First-principles data

According to r2SCAN+rVV10, the (100) surface of Ba8As5Se (I-4) (ending in half a plane of As over 2 Ba) has a tensile surface stress averaged over directions of 0.1 N/m.
At the r2SCAN+rVV10 level, AgBiP₂Se₆ (R3̄, No. 148) shows an exfoliation energy of 16.9 meV/Å², an exfoliation energy of 65 meV/atom and a layer step in vacuum level of 0.08 eV.
According to DD-RSH-CAM, lithium substituting for strontium (LiSr) in Ba₂SrSeO₆ (Fm3̄m, No. 225) has a transition level above valence band (+1/0) of 1.56 eV, a transition level below conduction band (+1/0) of 4.69 eV, a transition level above valence band (0/-1) of 1.88 eV and a transition level below conduction band (0/-1) of 4.37 eV.
At the r²SCAN level, the (001) surface of Ag2Ga2Se3S (C2) (ending in Ag over Se, from the bulk band edges) shows an ionization energy of 5.56 eV.
According to r²SCAN, the (101) Th₂Tl surface (I4/mcm, No. 140) (outermost layer Th, subsurface Tl) has a work function of 3.25 eV.
According to r²SCAN, the (110) facet of Cr (chromium metal) (Im3̄m, No. 229) (outermost layer Cr, subsurface Cr) has a moment within spheres of topmost atoms (Cr) of 3.04 μB.
At the r²SCAN level, the (101̄4) La₂PtAl₆Si₄ surface (R3̄m, No. 166) (outermost layer Si, subsurface LaAl₂) shows a tensile surface stress averaged over directions of 0.9 N/m.
At the r2SCAN+rVV10 level, YCo (R3̄m, No. 166) shows a volume of 22.6 Å³/atom.
At the HSE06 level, the (10-14) surface of YAgTeS (R-3m) (ending in S over Ag, from the bulk band edges) shows an electron affinity of 3.20 eV.
At the r2SCAN with HSE06 band edges level, C on O's site in LiScO2 (I41/amd) shows a unpaired electrons (charge +4) of 0.00, a unpaired electrons (charge +2) of 0.00, a unpaired electrons (charge +1) of 3, a unpaired electrons (charge 0) of 2, a unpaired electrons (charge -1) of 1 and a unpaired electrons (charge -2) of 0.00.
At the r2SCAN+rVV10 level, the (40-1) surface of Ta2PtS6 (C2/m) (ending in S over S, Ta, S and Pt) shows a surface energy of 0.35 J/m2.
At the r²SCAN level, the (101) CaPt₂Ge₂ surface (P4/nmm, No. 129) (outermost layer a half-occupied layer of Ca, subsurface PtGe) shows a tensile surface stress averaged over directions of 1.1 N/m.
At the r2SCAN with HSE06 band edges level, N on S's site in HP2-SiS2 (P21/c) (site 4e at 0.41 0.14 0.58) shows an emission width at 300 K (electron capture at charge 0) of 0.50 eV.
At the r²SCAN level, S migration by the interstitial mechanism in HfZrO4 (Pc) (ordered ferroelectric, charge -2) (remark: In r2SCAN a form with the displaced host atom further from the guest, or the host further rearranged, lies up to 0.2 eV below the lowest compact form) shows a migration barrier (within the (0 1 0) plane) of 1.27 eV and a upper bound on the migration barrier (in all three dimensions) of 2.40 eV.
According to r2SCAN+rVV10 with HSE06 band edges, Li on Cd's site in CdInSbTe (R3m) (in the growth that favours it most) has a formation energy with Fermi level at valence band top (charge 0) of 0.84 eV and a formation energy with Fermi level at valence band top (charge -1) of 0.87 eV.
According to r2SCAN+rVV10, the (010) surface of Sc5SiTe5 (C2/m) (ending in Sc5SiTe5 over Sc5SiTe5) has an outer atoms move out from slab middle (Si) of -0.13 Å.